(001)-oriented monoclinic HfO2 between (001)-oriented TaN electrodes, added O atom (bonded to 4 Ta at 2.02 to 2.12 Å; 3.4 Å into the electrode from the electrode's outer plane) at interstitial O (3.4 Å into the electrode from the electrode's outer plane) in a stack | r2SCAN ΔSCF (remark: atoms' shifts narrowly missed their lab check; one small model of the interface; the stack has a lower, rebuilt form; includes a wider rearrangement of the stack) | O 1s CEBE (zero at E_F, scale calibrated to one measured line): 531.31 eV
atomic N adsorbed on hydroxylated α-Al2O3(1-102), with 4.1 terminal OH and 4.1 bridging OH per nm², coverage 0.82 per nm² | rev-vdW-DF2//r2SCAN+rVV10 (remark: not checked against measurements; at best metastable, as a reacted form is lower in r2SCAN+rVV10; a bond of the surface opens) | electronic adsorption energy ΔE_ads, exothermic negative: -1.44 eV | ΔE_ads relative to ½ N2(g): 3.71 eV
amorphous InZnO_x (In/Zn = 1/2), O atom (bonded to 4 In at 2.09 to 2.31 Å), defect-free, melt-quenched sample 6 | r2SCAN with semicore states (remark: such values missed their lab check; a learned potential made the glass) | nuclear quadrupole coupling constant C_Q of ¹⁷O: 2.06 MHz
interstitial N at the coincidence interface of Al-terminated θ-CuAl2(001) with Ta-terminated WC-type TaN(0001), one solute atom per 1.08 nm², matched at 3:15 surface cells, rotated by 15°, TaN strained by 0.1% and -3.7% | PBEsol (remark: the same calculation in r2SCAN missed its lab check; an idealized interface, with no sites tried inside the TaN; the conductor would break within itself first; the fracture surfaces are metastable) | free-surface minus interface segregation energy per solute atom (Rice-Wang, negative = embrittling), with the solute on the CuAl2 fracture surface: 0.03 eV
wurtzite gallium(III) nitride, defect pair of boron replacing gallium and boron replacing gallium, charge +1, C1 symmetry, local vibrational mode: the 7th highest of 13 found about its light atoms, in a phonon gap | r2SCAN (remark: its lab check passed, but had no case like this; further local modes may be missing) | harmonic isotope shift for ¹¹B → ¹⁰B at both B atoms of the defect: 3.4 cm^-1
Y atom inserted into amorphous TaN, relaxed from the largest voids, site-averaged | r2SCAN (remark: this method missed its lab check; a learned potential made the glass; an estimate, as the glass settled further at some sites; single hops understate the barrier to diffusion) | dissolution energy at the saddle point of the lowest-barrier hop, relative to bulk Y: 1.90 eV
the reaction AlCl4* → AlCl3* + Cl* on Al/Ru-terminated RuAl(110) | RPBE//rev-vdW-DF2 | E_TS − E_IS, with the adsorbed reactant as initial state: 0.31 eV
amorphous In-Ga oxide (In:Ga = 1:5), O atom (bonded to 1 In and 2 Ga; 2.96 Å from the defect) at an O vacancy (charge 0; the missing O was bonded to 3 Ga; nearest metals Ga at 1.4 Å, Ga at 1.7 Å, Ga at 2.8 Å, Ga at 3.1 Å and Ga at 3.3 Å) | r2SCAN (remark: such values missed their lab check; a learned potential made the glass; includes a lasting rearrangement of the glass) | nuclear quadrupole coupling constant C_Q of ¹⁷O: 6.62 MHz | η (EFG): 0.84
BN (boron nitride) in F-43m, zinc replacing boron, charge 0, spin 1/2, about C3v symmetry, nucleus: B with 4 N at 1.56 to 1.57 Å, 2.78 Å from the atom with the most spin, mean of 3 alike | PBEsol on HSE06 geometries | a_iso(¹¹B): -2.43 MHz | b(¹¹B) (A∥ = a + 2b): 0.38 MHz | boron-11 quadrupole coupling constant (QCC): -0.08 MHz | site spin magnetisation (Voronoi-cell integration): -0.001 electrons
substitutional Si on Mo sites at the (103)[010] symmetric tilt grain boundary of C11b-MoSi2, substituting on the most compressed Mo site, one antisite atom per 0.99 nm² | r2SCAN (remark: not checked against measurements) | ΔE_seg from a substitutional site in bulk MoSi2 (negative = attractive): 0.07 eV
amorphous GaZnO_x (Ga/Zn = 5/1), O atom (of those within 4 Å) whose 1s level changes most at an O vacancy (charge +2) | LAK with a full core hole on r2SCAN geometries (remark: such values missed their lab check; a learned potential made the glass; some sites include a lasting rearrangement of the glass) | mean O K-edge absorption onset over 35 sites (cross-section threshold 0.25 Mb, 1 eV broadening, calibrated to the measured ZnO peak): 532.55 eV | lowest site-resolved O K-edge NEXAFS onset (35 sites, threshold of 0.25 Mb, spectra broadened by 1 eV and calibrated to the experimental peak of ZnO): 531.34 eV | upper end of the range of oxygen K-edge onsets across 35 sites (defined at 0.25 Mb, 1 eV spectral broadening, energy axis calibrated with the measured ZnO peak): 533.53 eV | O K-edge NEXAFS onset scatter (1σ, N = 35 sites): 0.46 eV | average O K-edge XAS onset for the 6 atoms with 2 Ga and 1 Zn nearest neighbors (σ_abs = 0.25 Mb, 1 eV broadening, calibrated against the measured peak of ZnO): 532.46 eV | O K-edge XAS onset energy averaged over the 20 sites coordinated by 3 Ga (at a cross section of 0.25 Mb, broadened by 1 eV, aligned to the experimental ZnO peak): 532.67 eV
zinc-blende GaAs in F-43m, interstitial Cl, in the lowest form on its migration path | HSE06 (remark: the same calculation in r2SCAN missed its lab check) | triply degenerate eigenvalue of the elastic dipole tensor (q = -1, E_F = E_v, > 0 for dilatation of the crystal): 11.5 eV
amorphous In-Ga-Zn-O (In:Ga:Zn = 2:3:1), In atom (neighbours O at 2.05, 2.07, 2.09 and 2.11 Å; nearest metal Zn at 2.83 Å; 2.69 Å from the defect) at interstitial H (charge +1; as a hydroxyl; nearest metals Ga at 2.3 Å, In at 2.6 Å, In at 2.7 Å, In at 2.9 Å and In at 2.9 Å) | LAK on r2SCAN geometries (remark: such values missed their lab check, which had only other elements; a learned potential made the glass) | ¹¹⁵In NQCC (C_Q): -219 MHz | η (EFG): 0.55
initially unpassivated rhodium (111) surface with bromine adsorbed to an areal density of 16.1 atoms/nm², simulation cell with a 0.75 nm² cross-section parallel to the surface | r2SCAN+rVV10 (remark: a rebuilt layer, which a real surface needn't reach; r2SCAN+rVV10's magnetism here may be an artefact) | Q_Bader (mean) of added Br bound to 1 Rh: -0.24 e | mean Br-Rh bond length for added Br bonded to 1 Rh: 2.426 Å
isolated Fe adatom at the B-type step (triangular microfacet) on Ir(111) | transition-state theory on r2SCAN+rVV10 (remark: this method missed its lab check on barriers) | hop-over (roll-over) step-descent rate per path at 25 °C: 3800 s⁻¹ | hop-over (roll-over) step-descent rate per path at 100 °C: 230000 s⁻¹ | hop-over (roll-over) step-descent rate per path at 250 °C: 2.4e+07 s⁻¹ | hop-over (roll-over) step-descent rate per path at 400 °C: 3.2e+08 s⁻¹
AlN(10-10) with one NH2 on each surface Al atom and one H on each surface N atom, F atom (bonded to W; one of 6 alike) of intact adsorbed WF6, at a coverage of 1.08/nm² | r2SCAN+rVV10 (remark: at best metastable, as a reacted form is lower; a bond of the surface opens) | d_F-W: 1.89 Å | height relative to the topmost heavy atom of the surface before adsorption: 2.4 Å
intermediate in the aqueous oxidation of the Ge-Si bond of GeH2(OH)-SiH3 (a cluster model of SiGe) by H2O2 with F⁻, 3 further explicit waters, etchant at 1 mol/L, its parts already together, multistep oxidation; at this point: with the bond whole | ωB97M-V/SMD//B3LYP-D4 | Wiberg index of the scissile Ge–Si bond to the leaving group: 0.86 | net atomic charge of the germanium centre from intrinsic atomic orbitals: 0.52 e | IAO atomic charge on the departing Si atom: 0.63 e
Ta-site In in amorphous Ni50Ta50, arithmetic mean over sites | r2SCAN (remark: not checked against measurements; a learned potential made the glass; only 2 sites gave a value) | formation energy of the substitutional atom, bulk In and Ta references: 0.39 eV
monoclinic gallia, defect pair of iron replacing gallium and indium replacing gallium, charge 0, spin 5/2, on the Ga site with 6 O at a mean 2.00 Å and the Ga site with 6 O at a mean 2.00 Å, about C1 symmetry, nucleus: Ga with 4 O at 1.82 to 1.85 Å, 3.35 Å from the atom with the most spin | DD-PBE0 on HSE06 geometries (remark: the isotropic part lacks core polarization) | A_iso(⁶⁹Ga): 7.01 MHz | ⁶⁹Ga anisotropic hyperfine parameter b (A∥ = a + 2b): 0.89 MHz
CaF2 (calcium fluoride) in Fm-3m, mode I cleavage on (100), fluorite type, cut sharing a single atomic layer between the two halves, F termination top and bottom | r2SCAN (remark: this cut was chosen for its relaxed work, and a flat one may break fewer bonds) | number of broken bonds per unit area: 67.7 per nm²
MgO (magnesia) in Fm-3m, defect pair of lithium replacing magnesium and nitrogen replacing oxygen, charge +3, Cs symmetry, atom: the defect's N, with 2 O, 1 Li and 3 Mg as neighbours | r2SCAN | single-atom spring constant k_max along the stiffest direction with all other atoms clamped: 34.6 eV/Å² | middle eigenvalue of the on-site force-constant matrix with all other atoms held fixed: 22.5 eV/Å² | on-site force constant along the softest direction (all other atoms fixed): 11.9 eV/Å²
gas-phase ion-pair formation e⁻ + PtMe3(NH2) → PtMe3⁺ + NH2⁻ + e⁻ | PBE0-D3(BJ)//ωB97X-D3(BJ) (remark: not checked against measurements) | reaction threshold energy from thermochemistry at 0 K: 8.46 eV
amorphous GaZnO_x (Ga/Zn = 2/1), O atom (bonded to 1 Ga and 2 Zn at 1.81 to 1.94 Å), defect-free, melt-quenched sample 4 | r2SCAN with semicore states (remark: such values missed their lab check; a learned potential made the glass) | nuclear quadrupole coupling constant C_Q of ¹⁷O: 5.21 MHz
volume diffusion of molybdenum in ruthenium | r2SCAN (remark: this method missed its lab check) | relative energy of substitutional Mo, referenced to the most stable Mo state there: 0.00 eV | ΔE(Mo_Ru–V_Ru) vs. the lowest-energy Mo configuration there: 2.81 eV
a shorted capacitor of polar (Pca21) Hf0.5Zr0.5O2 (111) between Ru(0001) electrodes, 6 cation planes thick, ordered alloy, hcp Ru strained to fit the film, abrupt single-domain model, polarization counted from cubic fluorite, with Hf in place of all the outermost cations at its top interface, at the bottom electrode | r2SCAN+rVV10 (remark: this method missed its lab check; includes any change in the interface's bonding) | change in the interfacial barrier E_C − E_F on ferroelectric switching (P away from minus toward the electrode): -0.23 eV | λ_eff of the electrode/film interface: -0.029 Å
zinc-blende boron phosphide in F-43m, niobium replacing boron | DD-RSH-CAM | highest thermodynamically stable charge state: 2 e | q_min (lowest stable charge state): 0.00 e
dissociation of adsorbed C2H6 to adsorbed C2H5 and H on Sc/Si-terminated ScSi(010) (unit cell with c < a < b) | harmonic transition-state theory on optB88-vdW//rev-vdW-DF2 (remark: the same calculation in rev-vdW-DF2 missed its lab check on barriers) | log10(k_f/s⁻¹) at 200 °C: 1.3 | log10(k_f/s⁻¹) at 300 °C: 3.0 | log10(k_f/s⁻¹) at 400 °C: 4.3 | log10 of the backward rate constant in site⁻¹ s⁻¹ at 300 °C and unit coverages: 2.0 | log10 of the fraction of gas-phase collisions with the surface that lead to reaction at 300 °C: -8.1
amorphous GaZnO_x (Ga/Zn = 1/2), Zn atom (bonded to 4 O; 2.96 Å from the defect) at an O vacancy holding one H (charge -1; as H on metal; the missing O was bonded to 1 Ga and 3 Zn; nearest metals Zn at 1.3 Å, Ga at 1.7 Å, Zn at 2.0 Å, Zn at 2.1 Å and Zn at 3.2 Å) | HSE06 on r2SCAN geometries (remark: such values missed their lab check; a learned potential made the glass; it may ionize in a larger cell; metals trap two of the electrons, and in HSE06 such forms are almost never as stable as charge +1) | ⁶⁷Zn NMR quadrupolar coupling parameter C_Q: -27.0 MHz
C-substituted InSb (F-43m, 3.12% C occupancy on the Sb site, 4.5×10²⁰ cm⁻³), non-SOC calculation, ordered array of charge-neutral dopants, undoped r2SCAN+rVV10 cell parameters | TASK on r2SCAN geometries (remark: not checked against measurements) | energy of the lowest split conduction-band-edge level in the doped crystal relative to the undoped edge: -0.239 eV | lowest-sublevel spectral weight of the split conduction band minimum (CBM): 85 % | conduction band edge shift ΔE_c on doping (second-lowest split level): 0.651 eV | spectral weight of the second-lowest level of the split conduction band edge: 11 %
cubic Y2O3 in Ia-3, Sc on Y's site, in its lowest form at each charge | DD-r2SCAN (remark: the supercell may bias an open shell's anisotropy; not checked against measurements) | lower bound over defect orientations of the formation energy change per unit tensile biaxial strain in the (001) plane, charge -1, Fermi level at VBM: 42 meV/% | largest (most positive) strain derivative of the formation energy among defect orientations, (001) biaxial tension, charge state -1, Fermi level at the valence band maximum: 45 meV/% | lowest slope of formation energy vs. tensile strain among defect orientations, uniaxial stress along [110], charge -1, Fermi level at the valence band maximum: -2 meV/% | max. dE_f/dε over orientations (uniaxial stress ∥ [110], tensile ε > 0, q = -1, E_F = E_VBM): 36 meV/%
gaseous BH2(SiMe3), name: (trimethylsilyl)borane | G0W0@ωB97X-D3(BJ)//ωB97X-D3(BJ) | negative of the energy of occupied level 1 relative to vacuum, counted from the highest, degenerate levels grouped: 10.0 eV | negative of the energy of occupied level 2 relative to vacuum, counted from the highest, degenerate levels grouped: 10.9 eV | negative of the energy of occupied level 3 relative to vacuum, counted from the highest, degenerate levels grouped: 12.7 eV | negative of the energy of occupied level 4 relative to vacuum, counted from the highest, degenerate levels grouped: 13.6 eV | negative of the energy of occupied level 5 relative to vacuum, counted from the highest, degenerate levels grouped: 13.9 eV | negative of the energy of occupied level 6 relative to vacuum, counted from the highest, degenerate levels grouped: 14.4 eV
gas-phase electron-impact dissociative ionization Ru(CO)3(NH3) + e⁻ → CO⁺ + Ru(CO)2(NH3) + 2e⁻ | CCSD(T)//ωB97X-D3(BJ) (remark: not checked against measurements; some of this molecule's thresholds have a large triples correction) | reaction threshold energy from thermochemistry at 0 K: 15.58 eV